formula & case & functional & remark & aluminum 2p3/2 core-electron binding energy shift (ΔCEBE) from the same level in the substrate [eV] \\
\hline
amorphous Al₂O₃ surface at a coverage of 7.2 F atoms per nm² & surface Al atom (bonded to 3 O, and to F of the adsorbate; 2.8 Å below the adsorbate-free surface's top heavy atom) beside reacted XeF2 (split into Xe (with no bond to the surface) and 2 × F (on Al)), coverage 0.90 per nm² & PBEsol ΔSCF on r²SCAN+rVV10 geometries & its lab check passed, but had no case like this; one small patch, and a learned potential made the glass; the surface is metastable, as it has a lower form; other products may be lower & 0.98 \\